Calculated properties

Si-Br bond cleavage in Si(SiH₃)₃-Br (cluster model of halogen-etched Si) by aqueous OH⁻, direct mechanism with no adduct intermediate, 6 additional explicit waters, etchant concentration 1 mol/L / r2SCAN-D4/SMD//B3LYP-D4 (remark: this method missed its lab check; rough, as its top isn't a saddle) / Gibbs energy barrier at 25 °C (largest rise from the reactants or any minimum reached first): 31.4 kJ/mol / log10 of the Eyring rate per bond in s⁻¹ (25 °C, 1 mol/L of etchant): 7.3
H₂O₂/F⁻ oxidation of the Ge-Ge bond in Ge(GeH₃)₃-GeH₃, a cluster model of germanium, in water, 3 extra waters included explicitly, relative to the preassociated etchant at 1 M, single-step oxidation path / r2SCAN-D4/SMD//B3LYP-D4 (remark: this method missed its lab check; ωB97M-V's barriers for Ge and SiGe are far above those from measured etch rates) / Gibbs energy barrier at 25 °C (largest rise from the reactants or any minimum reached first): 121.8 kJ/mol / log10 of the Eyring rate per bond in s⁻¹ (25 °C, 1 mol/L of preassociated etchant): -8.5
HF₂⁻ attack on a Si(GeH₃)₃-OH cluster representing SiGe with Si–O bond rupture in aqueous medium, associative pathway, 3 additional explicit waters, etchant concentration 1 mol/L / ωB97M-V/C-PCM//B3LYP-D4 (remark: this method missed its lab check) / Gibbs energy barrier at 25 °C (largest rise from the reactants or any minimum reached first): 53.5 kJ/mol / log10 of the Eyring rate per bond in s⁻¹ (25 °C, 1 mol/L of etchant): 3.4
oxidation of the Si-Si bond in the silicon cluster model SiH₂(SiH₃)-SiH₃ by H₂O₂ in aqueous solution, oxidation in a single concerted step, etchant 1 M, no additional explicit water / ωB97M-V/SMD//B3LYP-D4 (remark: this method missed its lab check) / Gibbs energy barrier at 25 °C (largest rise from the reactants or any minimum reached first): 158.2 kJ/mol / log10 of the Eyring rate per bond in s⁻¹ (25 °C, 1 mol/L of etchant): -14.9 / log10 of the second-order Eyring rate constant per bond in L mol⁻¹ s⁻¹ (25 °C, dilute limit): -14.9
aqueous oxidation of the Si-H bond of Si(SiH3)(NH2)(OH)-H (a cluster model of silicon with nitrogen) by HO2⁻, microsolvated by 3 additional H2O, c(etchant) = 1 mol/L, oxidation in multiple steps / r2SCAN-D4/SMD//B3LYP-D4 (remark: this method missed its lab check; probably overstates the barrier, as another protonated group would leave first; B3LYP-D4 and ωB97M-V disagree, so the saddle may be misplaced) / Gibbs energy barrier at 25 °C (largest rise from the reactants or any minimum reached first, even off the path): 38.5 kJ/mol / log10 of the Eyring rate per bond in s⁻¹ (25 °C, 1 mol/L of etchant): 6.0
NH₂O⁻ attack on a Ge(OH)₃-SiH₃ cluster representing SiGe with Ge–Si bond rupture in aqueous medium, associative pathway, 3 additional explicit waters, etchant concentration 1 mol/L / PBE0-D3(BJ)/SMD//B3LYP-D4 (remark: this method missed its lab check; B3LYP-D4 and ωB97M-V disagree, so the saddle may be misplaced; ωB97M-V's barriers for Ge and SiGe are far above those from measured etch rates) / Gibbs energy barrier at 25 °C (largest rise from the reactants or any minimum reached first): 105.7 kJ/mol / log10 of the Eyring rate per bond in s⁻¹ (25 °C, 1 mol/L of etchant): -5.7
water-induced Y–O bond scission in aqueous Y(OH)F(H₂O)-OY(OH)₂(H₂O) (a molecular model of Y₂O₃), hydrolytic cleavage in neat water with 3 additional explicit waters / LC-ωPBE-D3(BJ)/SMD//B3LYP-D4 (remark: this method missed its lab check; the metal has fewer neighbors than in many solids, so may react far more easily than its film; the metal may hold too few waters; ωB97M-V's barriers on metals are below measured ones; forms with a further bridge, which can be much lower, were left out) / Gibbs energy barrier at 25 °C (largest rise from the reactants or any minimum reached first): 34.6 kJ/mol / log10 of the Eyring rate per bond in s⁻¹ (25 °C, in pure water): 6.7
aqueous-phase scission of the tin–oxygen bond in Sn(OH)₃-OSn(OH)₃ (a molecular model for SnO₂) by H₂O₂ (whose oxygen–oxygen bond stays intact), 1 M etchant, 3 more waters treated explicitly, bond from the metal to the incoming group forms first / ωB97M-V/SMD//B3LYP-D4 (remark: this method missed its lab check; the metal has fewer neighbors than in many solids, so may react far more easily than its film; the metal may hold too few waters; ωB97M-V's barriers on metals are below measured ones; forms with a further bridge, which can be much lower, were left out) / Gibbs energy barrier at 25 °C (largest rise from the reactants or any minimum reached first): 41.2 kJ/mol / log10 of the Eyring rate per bond in s⁻¹ (25 °C, 1 mol/L of etchant): 5.6